NiRhO4 (P2/m, #10) was studied in r2SCAN+U, where its electrons per atom (filled shells, Ni 3d) equals 8.0, its band centre from the Fermi level (filled shells, Ni 3d) equals -3.65 eV, its electrons per atom (filled shells, Rh 4d) equals 6.7, its band centre from the Fermi level (filled shells, Rh 4d) equals -3.97 eV, its electrons per atom (filled shells, O 2p) equals 4.8 and its band centre from the Fermi level (filled shells, O 2p) equals -3.70 eV.
NdMnPO (P4/nmm, #129) was studied in DFT-r2SCAN, where its electrons per atom (filled shells, Nd 5d) equals 1.4, its band centre from the valence band top (filled shells, Nd 5d) equals -4.06 eV, its electrons per atom (filled shells, Mn 3d) equals 5.6, its band centre from the valence band top (filled shells, Mn 3d) equals -2.91 eV, its electrons per atom (filled shells, P 3p) equals 4.2 and its band centre from the valence band top (filled shells, P 3p) equals -2.94 eV.
Within DFT-r2SCAN, Y2CoPt3Ge4 (P-4m2, #115) is found to have an electrons per atom (filled shells, Y 4d) of 2.0, a band centre from the Fermi level (filled shells, Y 4d) of -2.73 eV, an electrons per atom (filled shells, Co 3d) of 7.8, a band centre from the Fermi level (filled shells, Co 3d) of -2.02 eV, an electrons per atom (filled shells, Pt 5d) of 9.0 and a band centre from the Fermi level (filled shells, Pt 5d) of -4.24 eV.
Y4Zn2S (C2/m, #12) was studied in DFT-r2SCAN, where its electrons per atom (filled shells, Y 4d) equals 2.2, its band centre from the Fermi level (filled shells, Y 4d) equals -1.69 eV, its electrons per atom (filled shells, Zn 3d) equals 9.9, its band centre from the Fermi level (filled shells, Zn 3d) equals -7.08 eV, its electrons per atom (filled shells, S 3p) equals 4.6 and its band centre from the Fermi level (filled shells, S 3p) equals -5.06 eV.
Within r2SCAN+rVV10, LuOCl (R-3m, #166) is found to have an electrons per atom (filled shells, Lu 5d) of 1.3, a band centre from the valence band top (filled shells, Lu 5d) of -2.53 eV, an electrons per atom (filled shells, Lu 4f) of 14, a band centre from the valence band top (filled shells, Lu 4f) of -1.88 eV, an electrons per atom (filled shells, O 2p) of 4.9 and a band centre from the valence band top (filled shells, O 2p) of -2.10 eV.
Within DFT-r2SCAN, Pd2AuSn4 (C2/m, #12) is found to have an electrons per atom (filled shells, Sn 5p) of 2.5 and a band centre from the Fermi level (filled shells, Sn 5p) of -3.21 eV.
Within DFT-r2SCAN, Cr5S4 (I4/m, #87) is found to have an electrons per atom (filled shells, Cr 3d) of 5.0, a band centre from the Fermi level (filled shells, Cr 3d) of -2.52 eV, an electrons per atom (filled shells, S 3p) of 4.7 and a band centre from the Fermi level (filled shells, S 3p) of -5.27 eV.
CaLaIrO6 (P-31c, #163) was studied in DFT-r2SCAN, where its electrons per atom (filled shells, O 2p) equals 4.8 and its band centre from the Fermi level (filled shells, O 2p) equals -2.64 eV.
Within DFT-r2SCAN, Y6RhZn (I4/mmm, #139) is found to have an electrons per atom (filled shells, Y 4d) of 2.1, a band centre from the Fermi level (filled shells, Y 4d) of -1.33 eV, an electrons per atom (filled shells, Rh 4d) of 8.4, a band centre from the Fermi level (filled shells, Rh 4d) of -2.47 eV, an electrons per atom (filled shells, Zn 3d) of 9.9 and a band centre from the Fermi level (filled shells, Zn 3d) of -7.40 eV.
MnCuAu2 (Pmmn, #59) was studied in DFT-r2SCAN, where its electrons per atom (filled shells, Mn 3d) equals 5.5, its band centre from the Fermi level (filled shells, Mn 3d) equals -3.40 eV, its electrons per atom (filled shells, Cu 3d) equals 9.8, its band centre from the Fermi level (filled shells, Cu 3d) equals -2.65 eV, its electrons per atom (filled shells, Au 5d) equals 9.7 and its band centre from the Fermi level (filled shells, Au 5d) equals -5.04 eV.
Within r2SCAN+rVV10, C7H8Br3N (P21/c) is found to have an electrons per atom (filled shells, Br 4p) of 5.3 and a band centre from the valence band top (filled shells, Br 4p) of -1.23 eV.
Within DFT-r2SCAN, Sc3Hf4TiN8 (R-3m, #166) is found to have an electrons per atom (filled shells, Sc 3d) of 1.6, a band centre from the Fermi level (filled shells, Sc 3d) of -4.22 eV, an electrons per atom (filled shells, Hf 5d) of 2.3, a band centre from the Fermi level (filled shells, Hf 5d) of -4.89 eV, an electrons per atom (filled shells, Ti 3d) of 2.5 and a band centre from the Fermi level (filled shells, Ti 3d) of -3.22 eV.
K7CaGd2B15O30 (R32) was studied in DFT-r2SCAN, where its electrons per atom (filled shells, B 2p) equals 1.1, its band centre from the valence band top (filled shells, B 2p) equals -4.66 eV, its electrons per atom (filled shells, O 2p) equals 5.0 and its band centre from the valence band top (filled shells, O 2p) equals -2.62 eV.
Within r2SCAN+rVV10, C6H18CoHgN4Sb2Se5 (P-1, #2) is found to have an electrons per atom (filled shells, C 2p) of 2.8, a band centre from the valence band top (filled shells, C 2p) of -6.55 eV, an electrons per atom (filled shells, Se 4p) of 4.7 and a band centre from the valence band top (filled shells, Se 4p) of -2.04 eV.
Within DFT-r2SCAN, Ir2Cu3Zn4 (C2/m) is found to have an electrons per atom (filled shells, Ir 5d) of 8.6, a band centre from the Fermi level (filled shells, Ir 5d) of -2.45 eV, an electrons per atom (filled shells, Cu 3d) of 9.8, a band centre from the Fermi level (filled shells, Cu 3d) of -3.02 eV, an electrons per atom (filled shells, Zn 3d) of 10 and a band centre from the Fermi level (filled shells, Zn 3d) of -7.43 eV.
Fe3GeC (C2/c) was studied in DFT-r2SCAN, where its electrons per atom (filled shells, C 2p) equals 3.6 and its band centre from the Fermi level (filled shells, C 2p) equals -5.52 eV.